At the r²SCAN level, a neutral interstitial O atom (O(i)) in HfNbCN (space group R3m, No. 160) (periodic cell with 28 atoms) shows a D(E) averaged from about 0.4 eV below to about 0.4 eV above E_F of 0.287 states/eV per atom.

According to r²SCAN, a P substitutional on Si (P(Si)) (site 1 of 4) in ordered Sn0.3Ge0.3Si0.4 (space group R3m, No. 160) (25% P-doped) (remark: doubtful) has a D(E) averaged from about 0.4 eV below to about 0.4 eV above E_F of 0.256 states/eV per atom.

At the GGA-PBE level, a neutral Ti vacancy in HfTiSi4 (space group P2/c) (24-atom cell) shows a D(E) averaged from about 0.4 eV below to about 0.4 eV above E_F of 0.431 states/eV per atom.

According to GGA-PBEsol, TaVNbN3 (space group P3, No. 143) has a D(E) averaged from about 0.4 eV below to about 0.4 eV above E_F of 0.209 states/eV per atom and a ΔH_mix relative to Ta2NbN3 (P-62m) and V2NbN3 (P-62m) of 16.66 meV per atom.

At the r²SCAN level, Pt substituting for Co in CoP3 (space group Im-3) (1 in 8) (remark: doubtful) shows a D(E) averaged from about 0.4 eV below to about 0.4 eV above E_F of 0.165 states/eV per atom.

At the GGA-PBEsol level, a B substitutional on N (B(N)) in TiMoN2 (space group P-3m1, No. 164) (1 of 18 replaced) shows a D(E) averaged from about 0.4 eV below to about 0.4 eV above E_F of 0.433 states/eV per atom.

At the GGA-PBE level, Ruddlesden–Popper Sr2FeO3F (remark: doubtful) shows a D(E) averaged from about 0.4 eV below to about 0.4 eV above E_F of 0.281 states/eV per atom and a spin polarization around the Fermi energy of -61.37 %.

At the GGA-PBE level, a Mo substitutional on vanadium (Mo(V)) (8-fold site) in V5Si3 (pentavanadium trisilicide) (space group P63/mcm, No. 193) (1 of 20 replaced) shows a D(E) averaged from about 0.4 eV below to about 0.4 eV above E_F of 0.970 states/eV per atom, a spin polarization around the Fermi energy of 0.62 % and a maximum local spin moment of 0.111 μ_B.

At the optB88-vdW level, a neutral native Sr interstitial (Sr(i)) in ordered Ba0.2Sr0.8 (space group R-3m, No. 166) (periodic cell with 35 atoms) shows a D(E) averaged from about 0.4 eV below to about 0.4 eV above E_F of 1.353 states/eV per atom.

According to GGA-PBEsol, WAl12 (space group Im-3) has a D(E) averaged from about 0.4 eV below to about 0.4 eV above E_F of 0.315 states/eV per atom.

According to r²SCAN, a Rh substitutional on Ir (Rh(Ir)) in TiIrO4 (space group Cmmm, No. 65) (1 of 4 replaced) has a D(E) averaged from about 0.4 eV below to about 0.4 eV above E_F of 0.350 states/eV per atom.

At the GGA-PBE level, a C substitutional on N (C(N)) (next to 6 Sc) in LuSc2N3 (space group P-3m1, No. 164) (8.33% C-doped) (remark: doubtful) shows a D(E) averaged from about 0.4 eV below to about 0.4 eV above E_F of 0.157 states/eV per atom.

According to GGA-PBEsol, a neutral interstitial N atom (N(i)) in Y3Pd4 (space group R-3, No. 148) (periodic cell with 28 atoms) has a D(E) averaged from about 0.4 eV below to about 0.4 eV above E_F of 0.474 states/eV per atom.

According to GGA-PBEsol, a neutral Ge antisite on the C site (Ge(C)) (site 1 of 3) in Si6C5Ge (space group Pmm2, No. 25) (periodic cell with 48 atoms) has a D(E) averaged from about 0.4 eV below to about 0.4 eV above E_F of 0.081 states/eV per atom.

At the GGA-PBEsol level, a Co substitutional on Mn (Co(Mn)) in L10 PtMn (1 of 16 replaced) shows a D(E) averaged from about 0.4 eV below to about 0.4 eV above E_F of 0.661 states/eV per atom, a spin polarization around the Fermi energy of 13.35 %, a M_tot per cell of 1.686 μ_B and a maximum local spin moment of 3.441 μ_B.

According to AM05, a neutral Ge antisite on the Pt site (Ge(Pt)) in PtNiGeSi (space group P21/m, No. 11) (periodic cell with 32 atoms) has a D(E) averaged from about 0.4 eV below to about 0.4 eV above E_F of 0.383 states/eV per atom.

At the r²SCAN level, a neutral Zr vacancy in D019 ZrNi3 (space group P63/mmc) (24-atom cell) shows a D(E) averaged from about 0.4 eV below to about 0.4 eV above E_F of 1.091 states/eV per atom.

According to GGA-PBE, MgIn2Sb (space group Cm, No. 8) has a D(E) averaged from about 0.4 eV below to about 0.4 eV above E_F of 0.347 states/eV per atom.

According to GGA-PBEsol, ordered PdSbTe0.5Se0.5 (space group P21, No. 4) has a D(E) averaged from about 0.4 eV below to about 0.4 eV above E_F of 0.418 states/eV per atom and a ΔH_mix relative to PdSbSe (P213) and PdSbTe (P213) of 12.97 meV per atom.

At the GGA-PBEsol level, Zr2Nb3C2N3 (space group Cm) shows a D(E) averaged from about 0.4 eV below to about 0.4 eV above E_F of 0.335 states/eV per atom.

At the r²SCAN level, Sr3Ca4La (space group Im-3m) shows a D(E) averaged from about 0.4 eV below to about 0.4 eV above E_F of 1.436 states/eV per atom, a Hill shear modulus of 7.92 GPa, a modulus of elasticity (Hill average) of 20.32 GPa, a maximum zone-centre vibrational frequency of the computational cell of 146.5 cm⁻¹ and a ΔH_mix relative to SrCa (Pm-3m) and CaLa (Pm-3m) of 25.49 meV per atom.

At the r²SCAN level, P substituting for Si (site 5 of 5) in Si5C3Ge2 (space group Cm) (1 in 15) shows a D(E) averaged from about 0.4 eV below to about 0.4 eV above E_F of 0.120 states/eV per atom.

At the LDA level, an In substitutional on Pt (In(Pt)) (4-fold site) in Pt2HgSe3 (space group P-3m1, No. 164) (1 of 12 replaced) shows a D(E) averaged from about 0.4 eV below to about 0.4 eV above E_F of 0.201 states/eV per atom.

According to GGA-PBEsol, W2NiCuAl4 (space group P4/mmm) has a D(E) averaged from about 0.4 eV below to about 0.4 eV above E_F of 0.744 states/eV per atom.